DFT-HSE06 predicts that the self-trapped-hole peroxide state (q = +2) in amorphous InGaZnO$_{4}$ quenched at 3 K/ps (on atoms within a few Å of an O site at the top of the valence band, originally bonded to Zn at 1.89 Å, Zn at 1.94 Å, Zn at 1.99 Å, Zn at 2.10 Å) (remark: a learned potential made the glass; not checked against measurements, and a related check on crystals missed; a single hole may be bound too weakly; one site in one model; a lower form of another sort isn't counted) has a correlation energy U including structural relaxation of -1.55 eV. HSE06+rVV10 on r2SCAN+rVV10 geometries predicts that one iron atom on an unsupported 1T-TiS$_{2}$ monolayer with two sulfur vacancies, one on each side, at the closest possible distance (remark: the same calculation in r2SCAN+rVV10 missed its lab check; includes a lasting relaxation of the sheet; the empty opening is metastable) has an adsorption energy at the most stable site, relative to the isolated atom (positive = bound) of 3.39 eV, a penetration transition-state energy vs. free atom of -2.14 eV, a lowest-energy-site energy with respect to an adatom on the pristine monolayer of -0.04 eV and a transition-state energy of through-layer migration, adatom on the pristine layer as reference of 1.21 eV. HSE06 on r2SCAN geometries predicts that an In atom (bonded to 5 O; 3.13 Å from the defect) at interstitial H (charge -1; as a hydroxyl; nearest metals In at 2.6 Å, In at 2.7 Å, In at 2.8 Å, In at 2.9 Å and In at 3.1 Å) in amorphous In-Ga oxide (In:Ga = 3:1) (remark: such values missed their lab check, which had only other elements; a learned potential made the glass; it may ionize in a larger cell; metals trap two of the electrons, and in HSE06 such forms are almost never as stable as charge +1) has a C_Q(¹¹⁵In) of 76 MHz. ωB97X-D3(BJ) gives gaseous InCl3(PMe3)⁺ (doublet, in loosely held pieces, cation of: trichloro(trimethylphosphine)indium) a zero-point energy E$_{ZP}$ of 3.200 eV. DFT (LDA) gives layered hexagonal (held flat) Al0.75Sc0.25N with Si on 6.25% of the cation sites and compensating vacancies on 2.08% of the cation sites (stress-free, one quasi-random Al32Sc12Si3N48 cell) (remark: the same calculation in HSE06 missed its lab check) a calculated E$_{gap}$ (counting any defect levels) of 1.9 eV. DFT-r2SCAN gives an interstitial O2 molecule in amorphous In-Ga-Zn oxide (In:Ga:Zn = 2:1:2) (mean over sites beside voids) (remark: a learned potential made the glass; not checked against measurements, and a related check on crystals missed) a correlation energy U including structural relaxation of 0.30 eV. r2SCAN + transition-state theory with r2SCAN vibrations gives a tungsten interstitial in hexagonal Al$_{5}$W intermetallic [P6$_{3}$22] (remark: this method missed its lab check on diffusion in compounds; its lowest form is W on Al's site plus Al interstitial; a lower path may exist; may depend on the cell's size) a log10 D$_{d}$ ∥ c (defect diffusivity in cm²/s, T = 300 °C) of -12.9. r2SCAN+rVV10 predicts that the reaction Si-CH3 + H2O → Si-OH + CH4 of one molecule with one Si-CH3 bond in organosilicate glass (SiCOH) with CH3/Si = 1/3 (Si$_{30}$C$_{10}$O$_{55}$H$_{30}$ model) (at one 1.83 Å bond picked as typical, with the attacked Si bonded to O at 1.61, O at 1.62, O at 1.64 and C at 1.83 Å, and the leaving C to 3 H and 1 Si at angles of 110°, 111° and 112° to the bond, before the molecule comes) (remark: the glass is a bond-switching model) has a Bader charge on the attacked Si atom of 3.16 e and a net Bader charge on the departing C of -0.74 e.